DFT results

Crystal & Space group & Case & Theory & Remark & Surface energy [J/m2] \\
\hline
ordered Mg$_{0.5}$Zn$_{0.5}$Se(010) & Pmn2$_{1}$ & - & r²SCAN & - & 0.42 \\
IrEuSi$_{3}$(102) & I4mm & - & r²SCAN & - & 1.48 \\
HfRhLiO$_{4}$(103) & Imma & - & r²SCAN & may be polar & 1.51 \\
InHgNa(10-12) & P-6m2 & - & r²SCAN & - & 0.41 \\
Tl5Hg2Te5 & C2/m & (201) surface & r²SCAN+rVV10 & - & 0.33 \\
ZrCa$_{2}$O$_{4}$(010) & Pbam & - & r²SCAN & - & 1.27 \\
FeBa$_{2}$TlO$_{5}$(31-1) & C2/c & - & r²SCAN+U & - & 0.90 \\
Rh$_{5}$Y(11-21) & P6/mmm & - & r²SCAN & - & 1.92 \\
Ti$_{2}$GeH(101) & I4/mcm & - & r²SCAN & - & 1.88 \\
MnP-type palladium monogermanide(011) & Pnma & - & r²SCAN+rVV10 & - & 1.27 \\
Mo$_{2}$W(010) & Fmmm & - & r²SCAN & - & 3.19 \\
HfTi2C & Cmmm & (150) surface & r²SCAN & - & 2.11 \\
Sn$_{4}$Pd$_{6}$Sr(10-12) & P-6m2 & - & r²SCAN+rVV10 & - & 1.26 \\
CuAl2-type NiTa$_{2}$(101) & - & nonmagnetic calculation & r²SCAN & - & 3.00 \\
ordered Hf$_{0.5}$Zr$_{0.5}$N(001) & P4/mmm & - & r²SCAN & - & 1.63 \\
CsAgO & I4/mmm & (110) surface & r²SCAN & - & 0.21 \\